DFT results

Calculations on the Σ = 17 symmetrical [001] tilt boundary on the (410) plane in f.c.c. copper with PBEsol (remark: the same calculation in r2SCAN missed its lab check) yield a grain boundary energy per unit area of 1.030 J/m2.